Computed values

crystal, symmetry, system, functional, remark, result
2H-AlN, -, "beryllium incorporated on the aluminum sublattice complexed with germanium incorporated on the aluminum sublattice, charge -1, spin 1/2, about Cs symmetry, nucleus: Al with 4 N at 1.89 to 1.90 Å, 5.19 Å from the atom with the most spin, mean of 2 alike", DD-PBE0 on HSE06 geometries, this charge is never the stable one, ²⁷Al CQ 1.91 MHz; spin-up minus spin-down electron count in the atom's Voronoi cell 0.005 electrons
alpha-Al2O3, No. 167, "calcium incorporated on the aluminum sublattice complexed with gallium incorporated on the aluminum sublattice, charge 0, spin 1/2, about C1 symmetry, nucleus: Al with 6 O at 1.84 to 1.95 Å, 1.95 Å from the atom with the most spin", PBEsol on HSE06 geometries, -, ²⁷Al CQ 3.28 MHz; spin-up minus spin-down electron count in the atom's Voronoi cell 0.003 electrons
rutile SnO2, P42/mnm, "Al on Sn's site next to Ga on Sn's site, charge -1, spin 1/2, about Cs symmetry, nucleus: Al with 6 O at 1.87 to 2.09 Å, part of the defect, 2.09 Å from the atom with the most spin", DD-PBE0 on HSE06 geometries, -, ²⁷Al CQ -3.24 MHz; spin-up minus spin-down electron count in the atom's Voronoi cell -0.007 electrons
α-GaN, -, "aluminum incorporated on the gallium sublattice complexed with cadmium incorporated on the gallium sublattice, charge 0, spin 1/2, about Cs symmetry, nucleus: Al with 4 N at 1.85 to 1.91 Å, part of the defect, 3.38 Å from the atom with the most spin", PBEsol on HSE06 geometries, -, ²⁷Al CQ -2.98 MHz; spin-up minus spin-down electron count in the atom's Voronoi cell 0.001 electrons
C, No. 227, "aluminum substitutional complexed with an aluminum substitutional, charge +1, spin 1/2, about Cs symmetry, nucleus: Al with 9 C at 1.78 to 2.13 Å and 1 Al at 2.19 Å, part of the defect, 3.56 Å from the atom with the most spin", HSE06, -, ²⁷Al CQ 9.56 MHz; asymmetry parameter of the electric-field-gradient (EFG) tensor 0.30; spin-up minus spin-down electron count in the atom's Voronoi cell 0.004 electrons; s-projected spin magnetization within the atom's PAW sphere -0.001 electrons; integrated p spin density inside the atomic PAW sphere 0.003 electrons; Nd↑ − Nd↓ in the atom's PAW sphere 0.003 electrons
HfO2, Pca21, "Al on Hf's site next to Al on Hf's site, charge -1, spin 1/2, about C1 symmetry, nucleus: Al with 5 O at 1.87 to 2.18 Å, part of the defect, 2.73 Å from the atom with the most spin", r²SCAN on HSE06 geometries, this charge is never the stable one; the electron may be partly the host's own, ²⁷Al CQ 6.22 MHz; spin-up minus spin-down electron count in the atom's Voronoi cell -0.002 electrons